First-principles data

Q: What does ωB97M-V/SMD//B3LYP-D4 give for the aqueous cleavage of the Si-H bond of Si(CH3)3-H (a cluster model of hydrogen-rich SiC or SiCO) by HF (3 more waters included explicitly, 1 mol dm⁻³ etchant, proceeds directly with no adduct) (remark: this method missed its lab check)?
A: The contribution of the gas-phase electronic energy to Δ‡G at T = 25 °C is 119.9 kJ mol⁻¹, the implicit-solvent correction to the activation free energy at 25 °C is -43.8 kJ mol⁻¹, the vibrational zero-point term in the activation Gibbs energy at T = 25 °C is 0.7 kJ mol⁻¹, the thermal contribution to the activation enthalpy (excluding zero-point energy) at 25 °C is -1.7 kJ mol⁻¹ and the entropic barrier −TΔS‡ at 25 °C is 52.4 kJ mol⁻¹.

Q: What does ωB97M-V//ωB97X-D3(BJ) give for gas-phase DEA to Sc(tBu)Cl2 giving ScCl2 + tBu⁻ (remark: not checked against measurements; unsure, as CCSD(T) disagrees)?
A: The 0 K thermochemical limit for the reaction is 2.71 eV.

Task: estimate the PBEsol on HSE06 geometries result for Sr on Hf's site next to a vacancy of O in HfO2 in Pca21 (charge +1, spin 1/2, on the O site with 3 Hf at a mean 2.10 Å, about C1 symmetry, nucleus: O with 3 Hf at 2.07 to 2.81 Å, 1 O at 2.19 Å and 1 Sr at 2.67 Å, with the most spin) (remark: this charge is never the stable one; the electron may be partly the host's own).
Answer: a_iso(¹⁷O) -32.7 MHz, axial component of the ¹⁷O hyperfine tensor, (A∥ − A_iso)/2 -66.9 MHz, ¹⁷O quadrupolar coupling constant CQ -7.02 MHz and net unpaired spin inside the atomic Voronoi polyhedron 0.438 electrons

Q: What does HISS give for a gallium vacancy near the interface of Al2SiO5 with the (0001) surface of GaN (depth 6.1 Å in GaN, interface 1 = Ga-polar (0001) GaN meeting Al2SiO5, 4 N nearest neighbours) (remark: one site in one model; the defect moves or rebonds away from this site; not converged with the cell's size; the same calculation in HSE06 missed its lab check)?
A: The (+4/+3) charge transition level above the VBM of GaN is 0.52 eV and the (+3/0) charge transition level above the VBM of GaN is 1.10 eV.

Q: What does RPBE//rev-vdW-DF2 give for the reaction Al(CH3)3* → Al(CH3)2* + CH3* on Pt(111) (remark: a reactant or product has no intact minimum; further bonds break past the saddle)?
A: The energy of the activated complex relative to the reactant in the gas phase is -1.31 eV.

Q: What does HSE06 give for a tungsten-on-silicon substitution in zircon-type ZrSiO4?
A: The zero-phonon line energy E_ZPL for capture of a hole by the defect with charge +1 is 3.47 eV, the relaxation energy E_rel (hole capture, initial charge +1) is 1.33 eV, the average phonon energy for hole capture in charge state +1 is 77 meV, the lower-bound Huang-Rhys factor for capture of a hole by the defect with charge +1 is 17.3, the classical energy barrier for hole capture by multiphonon emission at charge +1 is 0.85 eV and the peak photon energy emitted if hole capture by the +1 charge state is radiative is 2.13 eV.

Q: What does DLPNO-CCSD(T)/CBS//B3LYP-D4 plus ωB97M-V/SMD solvation give for Ti-N bond breaking by aqueous HF etchant on surface-oxidized Ti nitride (surface cluster model TiF3-NH2) (3 additional explicit waters, etchant concentration 1 mol/L, via initial coordination of the entering group to the metal) (remark: this method missed its lab check; the change with temperature is unreliable; the metal has fewer neighbors than in many solids, so may react far more easily than its film; the metal may hold too few waters; ωB97M-V's barriers on metals are below measured ones)?
A: The log10(k_Eyring/s⁻¹) per bond at 80 °C with 1 mol/L etchant is 2.6.

Task: estimate the r2SCAN+rVV10 + harmonic transition-state theory on rescaled r2SCAN geometries and vibrations result for F migration by the interstitial mechanism in WN in Pm-3m (at rest F takes a site of N and pushes that atom out) (remark: not checked against measurements; the lowest interstitial has a host atom off its site, which may take a high barrier to reach; in the undisturbed crystal it would dissolve less, bind to vacancies much more strongly and perhaps move faster; a lower path may have been missed; most of the impurity would be trapped at vacancies, so a measured diffusivity would be lower; reaching this path from the most stable site may cost more).
Answer: log10 of the diffusion coefficient in m²/s at 800 °C -28.9 and log₁₀[D₀/(m² s⁻¹)] at 400 °C -6.6

Q: What does TASK on r2SCAN geometries give for Si3Ge (P-4m2 phase) in which phosphorus substitutes for 1.04% of the silicon (3.8×10²⁰ P atoms per cubic centimeter) (ordered alloy, periodic charge-neutral dopants, site bordering 4 Si, lattice of the undoped alloy from r2SCAN, site point group -42m, no spin-orbit coupling) (remark: not checked against measurements; another form is close in energy, and other methods may prefer it)?
A: The number of free electrons donated by each dopant atom is 1.

Task: estimate the optB88-vdW on rev-vdW-DF2 geometries result for an ordered monolayer of the carboxylic acid C3H6O2 (R-COOH → RCOO* + ½ H2, R = ethyl) on unmodified tantalum (110) (molecular coverage 4.35 nm⁻², 1 per periodic cell) (remark: not checked against measurements; noisy by about 0.05 eV).
Answer: work function of the bare surface 4.99 eV

Task: estimate the LDA result for a perovskite BaZrO3 supercell of 8 formula units with 1 Zr replaced by In and another 1 by Ta (most stable ordering found, relaxed to zero stress, space group P-1, pc axes ordered a ≤ b ≤ c, single domain at 0 K, clamped lattice) (remark: the same calculation in r2SCAN+rVV10 missed its lab check; its symmetry isn't settled).
Answer: average static dielectric constant 48.5, static dielectric constant ε0 in the a direction 51.7, zero-frequency dielectric constant for E ∥ b 44.9 and total (ionic + electronic) dielectric constant in the c direction 48.9

Task: estimate the LAK on r2SCAN geometries result for an O atom (bonded to 4 In; 3.12 Å from the defect) at an O vacancy with one H 3.5 Å away (charge -1; as H on metal; the missing O was bonded to 2 In and 1 Ga; the metals nearest to the vacant site are In at 1.7 Å, In at 1.8 Å, In at 2.1 Å, In at 3.0 Å and In at 3.6 Å) in amorphous In-Ga-Zn oxide (In:Ga:Zn = 4:1:1) (remark: such values missed their lab check; a learned potential made the glass; it may ionize in a larger cell; metals trap two of the electrons, and in HSE06 such forms are almost never as stable as charge +1).
Answer: C_Q (e²qQ/h) of ¹⁷O -2.98 MHz

Q: What does PBE0-D3(BJ)/SMD//B3LYP-D4 give for W-N bond breaking by aqueous H3PO4 etchant on surface-oxidized W nitride (surface cluster model WO2(OH)-NHWO2OH) (explicit solvation by 3 extra H2O, etchant conc. 1 M, alternate mechanism to the lowest found, via initial addition of the new ligand to the metal) (remark: this method missed its lab check; the metal has fewer neighbors than in many solids, so may react far more easily than its film; the metal may hold too few waters; ωB97M-V's barriers on metals are below measured ones; forms with a further bridge, which can be much lower, were left out)?
A: The effective activation Gibbs energy at 25 °C (maximum rise above the lowest preceding minimum, reactants included) is 30.3 kJ mol⁻¹.

Task: estimate the r2SCAN+rVV10 result for the reaction Si-Si + CH3OH → Si-OCH3 + H-Si of one molecule with one Si-Si bond in silicon (amorphous, hydrogenated, 10 at.% H, cell formula H12Si108) (at one 2.36 Å bond picked as typical, with the attacked Si bonded to 4 Si, and the leaving Si to 4 Si at angles of 88°, 102° and 111° to the bond, with the molecule beside it, before it reacts) (remark: a learned potential made the glass).
Answer: Si(attacked)–Si(leaving) distance 2.37 Å, Si(attacked)–O(molecule) distance 5.62 Å, distance d(O–H) between the molecule's O and the H being transferred 0.97 Å and Si(leaving)–H(transferred) distance 6.23 Å

Task: estimate the rev-vdW-DF2//r2SCAN+rVV10 result for the reaction Al (adatom) + Si (top layer) → Al (top layer) + Si (adatom) (an adatom's exchange into the top layer) on clean Si0.5Ge0.5(001)-2×1, strained to the lattice of Si (−2.0%) (2.36 nm² cell) (remark: not checked against measurements; one random arrangement of the alloy).
Answer: reverse activation barrier, largest minimum-to-saddle rise 0.64 eV

Task: estimate the TASK on r2SCAN geometries result for InAlP2 (P-4m2) with 3.12% O substitution for P (6.8×10²⁰ cm⁻³) (ordered alloy, neutral dopants in a periodic supercell, undoped r2SCAN lattice parameters, without SOC) (remark: not checked against measurements).
Answer: EC at 0.21 of ΓZ minus E_CBM (undoped host) 0.113 eV, doped-minus-undoped energy of the conduction valley at 0.21 of the way from Γ to Z relative to the conduction band edge -0.027 eV, energy of the R-point conduction-band valley above the conduction-band minimum (undoped host) 0.117 eV and change on doping in the energy of the conduction valley at R relative to the band edge 0.038 eV